[r2SCAN] GaGeNbO6 in I-4: modulus of elasticity in shear = 105 GPa, Young's modulus E = 269 GPa